| crystal | system | method | remark | result |
|---|---|---|---|---|
| 0.25 ML O(fcc)/Ir(111)-(2×2) | surface O atom (bonded to 3 Ir, and to Sn of the adsorbate; level with the adsorbate-free surface's top heavy atom) beside intact adsorbed Sn(NMe2)4, coverage 0.98 per nm² | r²SCAN on r²SCAN+rVV10 geometries | partly dissociated, with a bond stretched by over 18% | Bader charge on O in the ground state -0.91 e; Bader atomic charge q(O) in the core-hole final state, hole charge counted -0.69 e |
| W(110) (clean surface) | reaction nPrCOOH → C4H7O* + O* + H* (in which further bonds part too; nPrCOOH = butanoic acid), 1.13 nm² cell | RPBE//r²SCAN+rVV10 | r2SCAN+rVV10 missed its lab check on barriers; the adsorbed molecule has a nearly broken bond | ΔE‡ (from the adsorbed state) 0.52 eV |
| Ru(0001) (clean surface) | reaction [C2H3O2]* + Hf(MeCp)2Me(OMe) → Me* + [C2H3O2]Hf(MeCp)2(OMe)* (Hf(MeCp)2Me(OMe) = methoxo(methyl)bis(methylcyclopentadienyl)hafnium) at a full inhibitor layer of acetic acid (bound by AcOH → C2H3O2* + ½ H2; 7.6 per nm²), 1.57 nm² cell | r²SCAN+rVV10 | not checked against measurements; from a constrained structure, not a true saddle | transition-state energy referenced to the reactants at infinite separation 3.79 eV; ΔE‡ (from the adsorbed state) 4.40 eV |
| c-[CCCHCH(O)CHCH]* + O* → c-[CCCCHCH(O)CH]* + OH* on Mo(110) | - | RPBE//rev-vdW-DF2 | - | ΔE‡ from the separately adsorbed reactants 2.23 eV |
| amorphous HfO2 with 6.7 OH/nm² | reaction O-H* + Hf(MeCp)2Me2 → O-Hf(MeCp)Me2* + MeCpH (Hf(MeCp)2Me2 = dimethylbis(methylcyclopentadienyl)hafnium) at a full inhibitor layer of acetic acid (bound by AcOH + OH* → C2H3O2* + H2O; 6.7 per nm²), less one molecule per cell,, 1.19 nm² cell | optB88-vdW//r²SCAN+rVV10 | not checked against measurements; a surface atom is drawn up, over an unknown barrier; one patch of a glass that a learned potential made | ΔE_rxn (separated reactants → adsorbed products) -0.35 eV; overall energy change of reaction from isolated reactants to isolated products -0.02 eV |
| amorphous gallium-zinc oxide (2:1 Ga:Zn) | Ga atom (neighbours O at 1.86, 1.86, 1.95 and 1.98 Å; nearest metal Ga at 2.81 Å; 1.9 Å from the defect) at an O vacancy (charge +1; the missing O was bonded to 3 Ga; nearest metals Ga at 1.8 Å, Ga at 1.9 Å, Ga at 2.7 Å, Ga at 3.4 Å and Zn at 3.4 Å) | r2SCAN meta-GGA | not checked against measurements; a learned potential made the glass; this method's Ga and In couplings were 30 to 70% too small in two measured radicals; the isotropic part lacks core polarization; this form is never the stable one in HSE06 | a_iso for ⁶⁹Ga 1118 MHz; smallest-magnitude principal component of the ⁶⁹Ga HFC tensor 1081 MHz; intermediate-magnitude principal value of the ⁶⁹Ga hyperfine tensor 1084 MHz; largest-magnitude principal value of the ⁶⁹Ga hyperfine tensor 1189 MHz |
| one Mn atom on suspended single-layer 1H-MoSe2 containing one Mo vacancy | - | rev-vdW-DF2 on r²SCAN+rVV10 geometries | the same calculation in r2SCAN+rVV10 missed its lab check | depth of the deepest binding site below the free-atom energy (positive if bound) 8.27 eV; most favourable site energy, adatom on the perfect sheet taken as zero -7.65 eV |
| elementary step CH3CNHCH3* → CH3CNHCH2* + H* at the Ni/Si-terminated (111) surface of NiSi | - | RPBE//rev-vdW-DF2 | - | E_TS − E_IS, with the adsorbed reactant as initial state 1.72 eV |